DFT results

Compound & Symmetry & System & Theory & Remark & Result \\
\hline
ZrO2 (zirconia) & Pca21 & hafnium on the zirconium site (Hf_Zr), atoms exchanged with reservoirs of the pure elements & r2SCAN with HSE06 band edges & not checked against measurements & formation energy with Fermi level in mid gap -0.15 eV; most stable charge with Fermi level in mid gap 0.00 e \\
Ti5Si3 (pentatitanium trisilicide) & P63/mcm & Si_Ti–V_Ti defect complex & PBEsol + transition-state theory with r2SCAN vibrations & the same calculation in r2SCAN missed its lab check on diffusion in compounds; a lower path may exist & log10 of the defect's own diffusion coefficient in cm²/s at 300 °C (along c) -17.2 \\
tetragonal magnesium fluoride & - & silicon on the fluorine site (Si_F) & HSE06 & a charge may not be stable; a further charge may be stable & lowest stable charge -3 e \\
the gas-phase reaction Pt(CO)3(PEt3) → Pt(CO)3 + PEt3 & - & - & CCSD(T)//PBE0-D3(BJ) & not checked against measurements & bond dissociation enthalpy at 298 K 120.3 kJ/mol \\
neutral Na atom interacting with a neutral Hg atom in vacuum & - & different orbitals for different spins, lowest state found & scalar-relativistic r2SCAN & - & net number of unpaired spins (0.25 Å apart) 3; net number of unpaired spins (0.3 Å apart) 3; net number of unpaired spins (0.35 Å apart) 3; net number of unpaired spins (0.4 Å apart) 3; net number of unpaired spins (0.45 Å apart) 3; net number of unpaired spins (0.5 Å apart) 3 \\
amorphous In-Ga-Zn-O (In:Ga:Zn = 10:1:1) & - & In atom (bonded to 6 O; 2.97 Å from the defect) at an O vacancy holding two H (charge 0; as two H on metals; the missing O was bonded to 4 In; nearest metals In at 2.1 Å, In at 2.2 Å, In at 2.3 Å, In at 2.3 Å and In at 3.4 Å) & r2SCAN & not checked against measurements; a learned potential made the glass; with the core hole its sign may differ & initial-state In 1s binding-energy shift (relative to its element's mean in the defect-free film) -0.09 eV; initial-state In 1s binding-energy shift (relative to the same atom without the defect) 0.15 eV \\
α-alumina & R-3c & complex formed by carbon on the oxygen site and an oxygen monovacancy (C_O–V_O), charge +1, spin 1/2, about C1 symmetry, nucleus: O with 4 Al at 1.87 to 1.98 Å, 2.82 Å from the atom with the most spin & r2SCAN on HSE06 geometries & - & quadrupole coupling eQVzz/h of ¹⁷O 1.80 MHz; net spin on the atom (in its Voronoi cell) 0.018 electrons \\
outward hydrogen transport at the (111)-oriented copper surface & - & the most weakly bound atom of an adsorbed layer of 9.9 H atoms/nm² (5 per cell), with the others left on the surface, from its most stable site up to 2.15 Å deep to that on the surface, no tunneling & BEEF-vdW + harmonic transition-state theory on rescaled rev-vdW-DF2 geometries and vibrations & not checked against measurements; the saddle leads to a state with another adatom moved & log10 of the rate constant in s⁻¹ (200 °C) 10.3; log10 of the rate constant in s⁻¹ (300 °C) 10.8; log10 of the rate constant in s⁻¹ (400 °C) 11.1 \\
bare Mo(110) & - & ordered monolayer of the thiol C12H10S (R-SH → RS* + ½ H2, R = biphenyl-4-yl), 4.77 molecules per nm², 2 per cell & optB88-vdW on rev-vdW-DF2 geometries & not checked against measurements & reaction energy per molecule (from the uncoated surface and the gas, negative if favourable) -3.40 eV \\
rutile-phase TiO2 containing 4 Sc in place of Ti and 2 vacant O sites per 8 formula units & - & most stable configuration found, fully relaxed cell, P1 symmetry, parent rutile axes a ≤ b, monodomain response at 0 K and fixed strain & PBEsol & the same calculation in r2SCAN+rVV10 missed its lab check; the rutile cell is probably only metastable; undoped rutile TiO2 comes out much too soft & lowest principal static permittivity 21.4; middle principal static permittivity 24.4; highest principal static permittivity 27.3 \\
amorphous In-Ga-Zn-O (In:Ga:Zn = 3:2:1) & - & Ga atom (bonded to 4 O at 1.81 to 1.88 Å) (the lower in coupling of 2 such), quenched, defect-free, sample ID 2 & r2SCAN with semicore states & such values missed their lab check; a learned potential made the glass & quadrupole coupling C_Q of ⁷¹Ga 13.0 MHz \\
bromellite (beryllium oxide) & - & copper on the beryllium site (Cu_Be) & DD-RSH-CAM & - & distance from the Cu atom to its nearest neighbour, O (charge -1) 1.94 Å; displacement of the Cu atom from the lattice site (charge -1) 0.03 Å; distance from the Cu atom to its nearest neighbour, O (charge -3) 1.94 Å; displacement of the Cu atom from the lattice site (charge -3) 0.12 Å \\
formation of SiF* and an adsorbed chlorine atom from SiClF* on silicon-terminated C49-type TiSi2(021) (Miller indices for a < c < b) & - & - & RPBE//rev-vdW-DF2 & not checked against measurements & reaction energy (each species adsorbed separately) -0.39 eV \\
the product complex of the gas-phase silylation HfCl4 + SiH2Cl2 → Hf(SiHCl2)Cl3 + HCl & - & singlet & ωB97M-V//ωB97X-D3(BJ) & not checked against measurements & enthalpy at 298 K relative to the separated reactants 160.3 kJ/mol \\
wurtzite-structure AlN containing 16.7 at.% magnesium and 16.7 at.% hafnium relative to total cations & - & (0001) epitaxial film, +2% biaxial strain, alloy modeled by one Al32Mg8Hf8N48 SQS & r2SCAN & the same calculation in r2SCAN+rVV10 missed its lab check & optical permittivity perpendicular to c 4.78; optical permittivity along c 5.04 \\
tetragonal PbTiO3 & P4mm & Sn on Ti's site & HSE06 & - & distance from the Sn atom to its nearest neighbour, O (charge 0) 1.96 Å; displacement of the Sn atom from the lattice site (charge 0) 0.04 Å \\
NiCl2 (bulk) & R-3m & etch reaction NiCl2(s) + H2(g) → NiHCl(g) + HCl(g) & r2SCAN+rVV10 & - & overall reaction energy per atom removed 4.18 eV \\
amorphous In-Ga-Zn oxide (In:Ga:Zn = 1:2:1) & - & O atom (neighbours Ga at 1.84 Å (which has 3 O), Zn at 1.91 Å (4 O), Zn at 1.92 Å (4 O); 3.19 Å from the defect) at an O vacancy (charge +1; the missing O was bonded to 1 In and 2 Ga; nearest metals Ga at 1.7 Å, In at 2.7 Å, Ga at 2.9 Å, Ga at 3.0 Å and Zn at 3.1 Å) & HSE06 on r2SCAN geometries & a learned potential made the glass; this form is never the stable one in HSE06 & net s spin on the atom (in its PAW sphere) 0.005 electrons; net p spin on the atom (in its PAW sphere) 0.048 electrons \\
a shorted capacitor of wurtzite Al0.67Sc0.33N (0001) between Al(111) electrodes & - & 8 cation planes thick, ordered alloy with zigzag chains of the rarer cation, fcc Al strained to fit the film, abrupt single-domain model, with 1 N removed and 1 O added for each outermost cation at its top interface, at the top electrode & PBEsol with a finer k-mesh on r2SCAN+rVV10 geometries & the same calculation in r2SCAN+rVV10 missed its lab check; an electrode reconstructed; carriers spilled into the film in r2SCAN+rVV10, so barriers and fields reflect a pinned band edge, not the interface; includes any change in the interface's bonding & change in the electron barrier on polarization switching (pointing away from the electrode minus toward it) 0.87 eV \\
wurtzite Al0.75Sc0.25N alloyed with Gd at 4.17% of the cation sites & - & 0 GPa, Al34Sc12Gd2N48 quasirandom supercell, single configuration, one polar domain & PBEsol & not checked against measurements & elastic constant C11 294 GPa; elastic constant C12 143 GPa; elastic constant C13 126 GPa; elastic constant C33 220 GPa; elastic constant C44 92 GPa \\
elementary step SiBrI3* → SiBrI2* + I* on the Si-terminated (210) surface of TiSi (cell with b < c < a) & - & - & rev-vdW-DF2 & this method missed its lab check; an adsorbate has partly split; it probably has a faster way to split; further bonds break past the saddle & activation barrier from the adsorbed reactant 0.14 eV \\
CHCHCHCHCHO* → CHCHCHCHCO* + H* on Co(0001) & - & - & RPBE//rev-vdW-DF2 & not checked against measurements & reaction energy (each species adsorbed separately) -0.15 eV \\
InGaZnO4 (IGZO) & P2/m & complex formed by a zinc antisite on the gallium site and an oxygen monovacancy (Zn_Ga–V_O), cation-ordered structure, lowest-energy configuration for each charge state & HSE06 & a charge isn't stable at this strain; not checked against measurements & transition level above the valence band top at a hydrostatic volume change of +1.5% (+1/-1) 3.016 eV; transition level above the valence band top at +2% biaxial strain in the (001) plane (+1/-1) 3.059 eV \\
GeO2 (germanium dioxide) & P42/mnm & glide by [10-1] on the (101) slip plane, d = 0.74 Å between the atomic planes on either side of the cut & PBEsol on r2SCAN geometries & not checked against measurements & unstable stacking fault energy (relaxed only along the normal) 3855 mJ/m² \\